DFT results

Calculations on a single Cu adatom at an Ag-substituted A-type step of Cu(111), with every second edge atom replaced by Ag with transition-state theory on RPBE with r²SCAN+rVV10's prefactor (remark: the same calculation in r2SCAN+rVV10 missed its lab check on barriers; the added element's arrangement is assumed; the prefactor is assumed, and may be tenfold off) yield a rate per path of descending the step by exchange (25 °C) of 2.6e+07 s⁻¹, a rate per path of descending the step by exchange (100 °C) of 2.5e+08 s⁻¹, a rate per path of descending the step by exchange (250 °C) of 3.3e+09 s⁻¹ and a rate per path of descending the step by exchange (400 °C) of 1.4e+10 s⁻¹.